Calculated properties

## Ga-site vacancy close to the Al₂O₃/In₀.₅Ga₀.₅As(001) interface (As-terminated substrate), at 5.4 Å into In₀.₅Ga₀.₅As off interface 1, the As-terminated In₀.₅Ga₀.₅As (001) upper face bordering Al₂O₃, with bonds to 4 As
HSE06 hybrid DFT results
remark: one site in one model; one charge is only metastable; the defect moves or rebonds away from this site; not converged with the cell's size; this method missed its lab check; includes rebonding
vertical level above valence band of In0.5Ga0.5As (charge 0 to +1): 0.41 eV
relaxation energy after the vertical transition (charge 0 to +1): 0.43 eV
mass-weighted displacement ΔQ between the charge states (+1/0): 7.0 amu^½ Å